DFT results

With r²SCAN-L, we obtain for AgIn3 (Pm-3m) (remark: doubtful) a density of states within about 0.4 eV of the Fermi level of 0.413 states/eV per atom.